First-principles data

* BeS₄Zn₃ [P4̄3m, cubic]: SevenNet-0 (machine-learned potential) Poisson's ratio (Hill average) 0.299, longitudinal speed of sound in a polycrystal 5.735 km/s, transverse speed of sound in a polycrystal 3.069 km/s, elastic Debye temperature 384.9 K